Computed values

According to DFT (r2SCAN), Fe₅S₈V (Pm, no. 6) has a mean V–neighbor distance (8 nearest neighbors) of 2.489 Å and a mean Fe–neighbor distance (8 nearest neighbors) of 2.403 Å.
According to DFT (r2SCAN), Ta6V2Pd (Immm) has a mean V–neighbor distance (8 nearest neighbors) of 2.746 Å.
According to DFT (r2SCAN), Cr₃V₃W₂ (C2, no. 5) has a mean V–neighbor distance (8 nearest neighbors) of 2.585 Å and a mean Cr–neighbor distance (8 nearest neighbors) of 2.562 Å.
At the DFT (r2SCAN) level, NbTaV₅ (P1̄, no. 2) shows a mean V–neighbor distance (8 nearest neighbors) of 2.659 Å.